Compound & Symmetry & System & Method & Remark & Result \\
\hline
Fe3Ge2 (iron germanide) & #166 & (10-11) face, FeGe-terminated, with Ge beneath & r2SCAN & - & vertical relaxation of surface iron (negative towards the centre of the slab) -0.06 Å; vertical relaxation of surface germanium (negative towards the centre of the slab) 0.14 Å \\
La-Mg-Pd compound La2MgPd2 & #127 & (201) face, Pd-terminated, with La beneath & r2SCAN & - & vertical relaxation of surface palladium (negative towards the centre of the slab) -0.34 Å \\
Sc6Sb5Se & C2/m & (010) surface, ending in Sc2Sb2 over Sc2SbSe & r2SCAN & - & vertical relaxation of surface scandium (negative towards the centre of the slab) -0.28 Å; vertical relaxation of surface antimony (negative towards the centre of the slab) 0.19 Å \\
La-Pt-Ga compound LaPtGa & #62 & (001) face, Ga-terminated, with Pt beneath & r2SCAN & - & vertical relaxation of surface gallium (negative towards the centre of the slab) -0.06 Å \\
CrB-type CaSi & #63 & (010) face, Ca-terminated, with Si beneath & r2SCAN & - & vertical relaxation of surface calcium (negative towards the centre of the slab) -0.07 Å \\
Mn2GeC & P63/mmc & (10-10) surface, ending in Ge (out of Mn2Ge) over 2 Mn (out of Mn2Ge) and 2 C & r2SCAN & - & vertical relaxation of surface germanium (negative towards the centre of the slab) -0.01 Å \\
TiSe (titanium selenide) & #62 & (100) face, Se-terminated, with 2 Ti beneath & r2SCAN & - & vertical relaxation of surface selenium (negative towards the centre of the slab) -0.12 Å \\
Ag3AuF12 (silver gold fluoride) & #2 & (1-10) face, F-terminated, with F and F beneath & r2SCAN & - & vertical relaxation of surface fluorine (negative towards the centre of the slab) 0.02 Å \\
Ca7NbSi2N9 & #11 & (010) face, terminated by a half-occupied layer of Ca, with Ca, a half-occupied layer of Ca and 2 N beneath & r2SCAN & The ionisation energy lies outside the usual range, so it may be wrong & vertical relaxation of surface calcium (negative towards the centre of the slab) -0.43 Å \\
Ba-Ir-Cu-Al compound Ba2IrCuAl4 & #38 & (100) face, terminated by a half-occupied layer of BaCu, with Al beneath & r2SCAN & - & vertical relaxation of surface barium (negative towards the centre of the slab) 0.02 Å; vertical relaxation of surface copper (negative towards the centre of the slab) -0.15 Å \\
CsAuCl4 (cesium gold chloride) & #15 & (001) face, terminated by a half-occupied layer of Cs, with Cl beneath & r2SCAN+rVV10 & - & vertical relaxation of surface cesium (negative towards the centre of the slab) -0.37 Å \\
paraelectric hexagonal YMnO3 & - & (10-11) face, terminated by a half-occupied layer of Y, with 2 O beneath & r2SCAN+U & - & vertical relaxation of surface yttrium (negative towards the centre of the slab) -0.30 Å \\